DFT results

Crystal; Symmetry; Functional; Optical reflectivity R at 450 nm [%]; Optical reflectivity R at 550 nm [%]; Optical reflectivity R at 633 nm [%]; Optical reflectivity R at 650 nm [%]
rhombohedral Y2Pt6CuB; R-3m, no. 166; r²SCAN; 52; 59; 55; 55